Calculated properties

Formula  Space group  Case  Theory  Remark  Result  lab value
tetragonal ZnInAlTe$_4$  I-4, No. 82  (100) slab  r2SCAN+rVV10  -  surface energy per unit area 0.52 J/m2  -
Na3Ca2SbS6  C2/m  (021) surface  r²SCAN  may be polar  surface energy per unit area 0.55 J/m2  -
triclinic Li$_4$P$_2$O$_7$  P-1, No. 2  -  HSE  -  calculated bandgap energy 7.68 eV  -
triclinic Sr$_{16}$BeZn$_7$P$_{16}$  P1, No. 1  -  HSEsol  -  calculated bandgap energy 1.40 eV  -
wurtz-stannite AgCd$_2$GaS$_4$  -  neutral Cd-site vacancy  r2SCAN+rVV10  -  net magnetic moment of the vacancy supercell relative to the pristine supercell 0.00 μ_B  -
cubic CoAl$_2$  Fd-3m, No. 227  interstitial H  revTPSS  in a cell of 24 atoms  H binding energy (one added atom) -0.14 eV; lattice volume expansion due to a single hydrogen interstitial 2.6 Å3  -
pyrophanite (MnTiO$_3$)  R-3, No. 148  -  r2SCAN+U+rVV10  -  largest site-resolved magnetic moment 4.14 μ_B; spontaneous magnetization 0.00 T; min(E$_{non}$-FM) − E$_{FM}$ -29 meV per magnetic atom  ordered moment 4.55 μB (trigonal, for Mn, 4.2 K)
hexagonal Mg$_2$Co$_3$Si  P6$_3$/mmc, No. 194  -  r²SCAN  -  net spin moment 0.02 μB/atom  -